DFT results

Crystal, Space group, Case, Functional, Computed bandgap energy [eV]
monoclinic LaBi₃O₈, No. 8, +4.5% biaxial strain in the (100) plane, HSE06@PBE, 1.7